Calculated properties

Q: What does AM05 give for Sn3Pd (Cmce, no. 64) (+3% biaxial strain in the (100) plane)?
A: The electronic DOS in a window of about ±0.4 eV centered on the Fermi energy is 0.388 states/eV per atom.

Task: estimate the SCAN+rVV10 result for ordered InP0.5As0.5 (P-3m1, no. 164) (P-3m1 order with 12% unlike pairs).
Answer: electronic DOS in a window of about ±0.4 eV centered on the Fermi energy 0.345 states/eV per atom

Q: What does r²SCAN-L give for CuGePSe (R3m, no. 160)?
A: The electronic DOS in a window of about ±0.2 eV centered on the Fermi energy is 0.151 states/eV per atom and the average Fermi velocity is 3.733 10⁵ m/s.

Q: What does MS1 give for Ga5RhU (P4/mmm, no. 123)?
A: The electronic DOS in a window of about ±0.2 eV centered on the Fermi energy is 0.584 states/eV per atom.

Q: What does DFT (PBEsol) give for VSe (P63/mmc, no. 194) (+2.4% uniaxial strain along [1-100]) (remark: not the ground state)?
A: The electronic DOS in a window of about ±0.2 eV centered on the Fermi energy is 0.908 states/eV per atom, the average Fermi velocity is 2.196 10⁵ m/s, the spin polarisation of the electronic states near the Fermi level is 44.61 %, the maximum site-projected spin moment is 1.742 Bohr magnetons, the E_strained − E_unstrained is 1.775 meV atom⁻¹ and the applied uniaxial stress (σ > 0 for tension) is 1.755 GPa.

Q: What does HSE06 hybrid DFT give for SnCdPb6Se8 (P2/m, no. 10) (-1.5% uniaxial strain along [100], other dimensions held)?
A: The calculated minimum direct energy gap is 0.417 eV, the E_strained − E_unstrained is 1.838 meV atom⁻¹ and the applied uniaxial stress (σ > 0 for tension) is -1.333 GPa.

Task: estimate the DFT (PBEsol) result for PbCa2O3 (P-3m1, no. 164).
Answer: ΔEf -2.36 eV per atom

Task: estimate the DFT (PBEsol) result for Mg4Ge4Te3SSe4 (P1).
Answer: electron effective mass 0.24 m₀

Task: estimate the v2-sregTM result for InPtZr (P-62m, no. 189).
Answer: electronic DOS in a window of about ±0.2 eV centered on the Fermi energy 0.322 states/eV per atom

Q: What does HSE06 hybrid DFT give for SnNiCo2 (P4/mmm, no. 123) (remark: doubtful: it relaxed to a cell whose proportions differ from the given one's by over 8%)?
A: The mean atomic volume is 13.5 Å^3/atom.

Q: What does SCAN+rVV10 give for TiTe (I41md, no. 109) (on the lattice of HfTe)?
A: The calculated bandgap is 0.00 eV.

Task: estimate the r2SCAN meta-GGA result for SbGaO3 (Pm-3m, no. 221) (remark: doubtful: two programs disagree under PBEsol).
Answer: harmonic average of the effective mass of holes over crystal directions 1.328 m₀

Task: estimate the DFT-LDA result for La2SbTe (Cmme, no. 67).
Answer: ΔEf -1.50 eV per atom

Task: estimate the DFT-LDA result for wurtzite-stannite CdCu2SiSe4.
Answer: calculated bandgap 0.27 eV

Task: estimate the r2SCAN meta-GGA result for BiInZr6 (Pm-3, no. 200).
Answer: ΔEf -0.28 eV per atom

Q: What does DFT (PBEsol) give for ZrYNO2 (I212121, no. 24) (at 8 GPa)?
A: The mean atomic volume is 12.6 Å^3/atom.